When orthorhombic Ca₃Zr₂O₇ (space group Cmcm) is calculated with r²SCAN, the energy separation ΔE to the next valence band is 0.01 eV.

When trigonal WMo₂Te₂Se₄ (space group P3m1) is calculated with r2SCAN+rVV10, the energy separation ΔE to the next valence band is 0.52 eV.

When CsBe4(BO3)3 (space group Pnma) is calculated with r²SCAN, the energy separation ΔE to the next valence band is 0.00 eV.

We ran r2SCAN+rVV10 on rhombohedral K₄La₃BiS₈ (space group R3̄m) and found that its energy separation ΔE to the next valence band is 0.24 eV.